According to r²SCAN, InAl4AsSb4 in #160 ([11-20] axis strained uniaxially by -1.5%) has a calculated smallest direct gap of 0.229 eV.
According to SCAN, InLaYAl in #216 has a density of states within about 0.2 eV of the Fermi level of 0.444 states/eV per atom and a mean Fermi velocity of 4.910 10⁵ m/s.